TlMnInCl4 (P21/m); r2SCAN+U+rVV10; effective mass of holes at 4° to the c-axis: 1.2 m0; effective mass of holes in the b direction: 2.5 m0; hole mass 4° off the bc-plane normal: 7.3 m0
LaZn3As3 (Pnma); DFT-r2SCAN; hole effective mass along c: 0.36 m0; effective mass of holes in the b direction: 0.68 m0; effective mass of holes in the a direction: 0.99 m0
orthorhombic Ca2(PO4)Cl (Pbcm); DFT-r2SCAN; effective mass of holes in the b direction: 0.86 m0; hole effective mass along c: 8.8 m0; effective mass of holes in the a direction: 18 m0
trigonal ordered InSe0.5S0.5 (P3m1); r2SCAN+rVV10; valence-band hole effective mass within the ab plane: 0.76 m0; hole effective mass along c: 0.56 m0
orthorhombic AgNiSbS3 (P2_12_12_1); DFT-r2SCAN; hole effective mass along c: 1.1 m0; effective mass of holes in the a direction: 2.0 m0; effective mass of holes in the b direction: 2.1 m0
rhombohedral Bi2PoSe2 (R3m); r2SCAN+rVV10; valence-band hole effective mass within the ab plane: 0.28 m0; hole effective mass along c: 0.40 m0
monoclinic CsAlP2S7 (C2); r2SCAN+rVV10; effective mass of holes in the a direction: 2.7 m0; effective mass of holes in the b direction: 2.8 m0; effective mass of holes along c*: 3.7 m0
monoclinic C2H6ONCl (P2_1/m); r2SCAN+rVV10; effective mass of holes in the b direction: 2.1 m0; hole mass mh at 18 degrees from [10−1]: 6.1 m0; hole mass mh at 14 degrees from [101]: 16 m0
tetragonal SrEuTiO4 (I4mm); DFT-r2SCAN; valence-band hole effective mass within the ab plane: 20 m0
orthorhombic Cs2Zn3SiAs4 (C222); r2SCAN+rVV10; hole effective mass along c: 0.41 m0; effective mass of holes in the a direction: 0.45 m0; effective mass of holes in the b direction: 2.4 m0
triclinic RbMnSeCl6 (P1); r2SCAN+U+rVV10; hole mass mh at 3 degrees from [011]: 1.7 m0; hole mass mh at 4 degrees from [01−1]: 18 m0; hole mass 3° off the bc-plane normal: 43 m0
PI3 (P63); r2SCAN+rVV10; valence-band hole effective mass within the ab plane: 6.1 m0; hole effective mass along c: 1.6 m0
perovskite holmium chromite; r2SCAN+U; effective mass of holes in the a direction: 3.3 m0; hole effective mass along c: 3.9 m0; effective mass of holes in the b direction: 4.2 m0
NaBr3 (Pnma); r2SCAN+rVV10; effective mass of holes in the a direction: 2.6 m0; hole effective mass along c: 5.2 m0; effective mass of holes in the b direction: 5.4 m0
C5H8AgBrN2 (C2/m); r2SCAN+rVV10; effective mass of holes in the b direction: 0.55 m0; hole mass mh at 18 degrees from [10−1]: 2.5 m0; hole mass mh at 18 degrees from [101]: 8.8 m0
monoclinic C2H12MoN6O4 (P2_1/m); r2SCAN+rVV10; effective mass of holes in the b direction: 3.4 m0; hole mass mh at 9 degrees from [10−1]: 4.2 m0; hole mass 21° off the bc-plane normal: 7.6 m0
monoclinic SnV2Br6 (C2/m); r2SCAN+U+rVV10; effective mass of holes in the b direction: 2.8 m0; hole mass 4° off the bc-plane normal: 3.0 m0; effective mass of holes at 4° to the c-axis: 4.9 m0
tetragonal LiLa2CuO2S2 (P-4m2); DFT-r2SCAN; valence-band hole effective mass within the ab plane: 0.96 m0; hole effective mass along c: 6.1 m0
trigonal RbCuGa2Br8 (P-3); r2SCAN+rVV10; valence-band hole effective mass within the ab plane: 14 m0; hole effective mass along c: 12 m0
trigonal Sc4In2O9 (P-3c1); DFT-r2SCAN; valence-band hole effective mass within the ab plane: 3.3 m0; hole effective mass along c: 7.0 m0
Sr2YSbO6 (R-3); DFT-r2SCAN; valence-band hole effective mass within the ab plane: 3.1 m0; hole effective mass along c: 3.6 m0
NO3Br (P212121); r2SCAN+rVV10; hole effective mass along c: 1.4 m0; effective mass of holes in the b direction: 1.8 m0; effective mass of holes in the a direction: 6.8 m0
monoclinic RbSrZnBr5 (C2/c); r2SCAN+rVV10; hole mass mh at 2 degrees from [101]: 2.7 m0; hole mass mh at 3 degrees from [10−1]: 5.6 m0; effective mass of holes in the b direction: 5.7 m0
trigonal BaCu2GeS4 (P3_121); DFT-r2SCAN; valence-band hole effective mass within the ab plane: 0.92 m0; hole effective mass along c: 3.9 m0
triclinic K6Fe3Br14 (P1); r2SCAN+U+rVV10; effective mass of holes in the a direction: 5.5 m0
monoclinic Na2PuAlH8 (P2/m); DFT-r2SCAN; effective mass of holes in the a direction: 0.88 m0; effective mass of holes along c*: 23 m0
KBiW2O8 (C2/c); DFT-r2SCAN; effective mass of holes in the b direction: 0.75 m0; effective mass of holes at 3° to the c-axis: 0.97 m0; hole mass 3° off the bc-plane normal: 4.8 m0
tetragonal RbIn4Br5 (I4/m); r2SCAN+rVV10; valence-band hole effective mass within the ab plane: 0.77 m0; hole effective mass along c: 0.32 m0
AgBIF4 (C2/m); r2SCAN+rVV10; hole effective mass along c: 0.38 m0; effective mass of holes normal to the (100) plane: 9.3 m0; effective mass of holes in the b direction: 19 m0
alamosite (lead metasilicate); DFT-r2SCAN; effective mass of holes in the b direction: 1.2 m0; m*h (∥ [101]): 5.1 m0; hole mass mh at 9 degrees from [10−1]: 13 m0
RbLiN2H4S2O6 (P-1); DFT-r2SCAN; hole mass mh at 23 degrees from [101]: 16 m0; hole mass mh at 14 degrees from [11−1]: 27 m0
monoclinic BaZrV2O8 (C2/m); DFT-r2SCAN; effective mass of holes in the b direction: 1.4 m0; hole mass mh at 6 degrees from [10−1]: 3.5 m0; hole mass mh at 14 degrees from [101]: 11 m0